formula & case & theory & remark & result \\
\hline
MgO(111) after surface hydroxylation, with 13.1 OH/nm² in bridging positions & S atom (in CH3O3S; bonded to 3 O and C) of the adsorbed product of the step OH* + MeSO3H → O3SMe* + H2O, coverage 1.09 per nm² & r²SCAN+rVV10 & the product may have lower forms & shortest S-O bond distance 1.45 Å; length of the longest sulfur–oxygen bond 1.51 Å; d(S–C) 1.77 Å; z coordinate relative to the highest non-hydrogen atom of the slab without adsorbate 1.8 Å \\
amorphous SiO2 with 4.1 OH per nm² & S atom (in O2S; bonded to 2 O, and to O of the surface) of reacted SO2 (inserted into a surface Si-O bond), coverage 0.69 per nm² & r²SCAN+rVV10 & one small patch, and a learned potential made the glass; the surface is metastable, as it has a lower form; other products may be lower & shortest S-O bond distance 1.45 Å; length of the longest sulfur–oxygen bond 1.63 Å; d(S–O_surf) 1.63 Å; z coordinate relative to the highest non-hydrogen atom of the slab without adsorbate 0.3 Å \\
uncovered (0001) face of ruthenium & S atom (bonded to 3 O and C) of intact adsorbed MeSO3H, coverage 0.99 per nm² & r²SCAN+rVV10 & at best metastable, as a reacted form is lower & shortest S-O bond distance 1.45 Å; length of the longest sulfur–oxygen bond 1.56 Å; d(S–C) 1.75 Å; z coordinate relative to the highest non-hydrogen atom of the slab without adsorbate 2.9 Å \\